First-principles data

| crystal | symmetry | functional | strongest IR peak position [cm⁻¹] | intensity of the strongest infrared line [km/mol] | total infrared absorption intensity [km/mol] | frequency of the highest polar LO mode [cm⁻¹] |
|---|---|---|---|---|---|---|
| RbBa4Sb3O | I4/mcm, No. 140 | r2SCAN+rVV10 and r2SCAN | 268 | 1142 | 2971 | 325 |
| Fe2HfF8 | I-42m, No. 121 | r2SCAN+U and HSE06 | 468 | 1259 | 3403 | 598 |
| Rb2Na4Co2O5 | P42/mnm | r2SCAN+U and HSE06 | 612 | 1464 | 4719 | 716 |
| BaCdAs2O7 | P-1, No. 2 | DFT-r2SCAN | 777 | 764 | 5516 | 929 |